* Si(111) with a monolayer of H (one on each outermost Si atom), etch step (*Si)GeHCl2 + HF(g) → *SiH + GeHCl2F(g) (HF breaking the last Ge-Si back bond), periodic slab with a lateral area of 1.15 nm²: transition-state theory on HSE06-D3(BJ)//r2SCAN+rVV10 with a ωB97M-V cluster correction (remark: r2SCAN+rVV10 missed its lab check on barriers) log10 of the rate of crossing the barrier in s⁻¹ (from the gas at 1 Torr, per free site, 25 °C) -30.7, log10 of the rate of crossing the barrier in s⁻¹ (from the gas at 1 Torr, per free site, 250 °C) -16.3, log10 of the rate of crossing the barrier in s⁻¹ (from the gas at 1 Torr, per free site, 600 °C) -8.6, log10 of the rate constant of crossing the barrier in s⁻¹ (from the adsorbed state, 25 °C) -25.1, log10 of the rate constant of crossing the barrier in s⁻¹ (from the adsorbed state, 250 °C) -9.4
* alpha-cristobalite SiO₂ (101) surface, single silanol coverage 4.9 /nm², reaction O-H* + AlMe3 → O-AlMe2* + CH4 (first ligand exchange), 1.63 nm² slab cell: transition-state theory on HSE06-D3(BJ)//r2SCAN+rVV10 (remark: r2SCAN+rVV10 missed its lab check on barriers) log10 of the rate of crossing the barrier in s⁻¹ (from the gas at 1 Torr, per free site, 400 °C) 4.2, log10 of the rate constant of crossing the barrier in s⁻¹ (from the adsorbed state, 100 °C) 7.5, log10 of the rate constant of crossing the barrier in s⁻¹ (from the adsorbed state, 200 °C) 8.7, log10 of the rate constant of crossing the barrier in s⁻¹ (from the adsorbed state, 300 °C) 9.4, log10 of the rate constant of crossing the barrier in s⁻¹ (from the adsorbed state, 400 °C) 10.0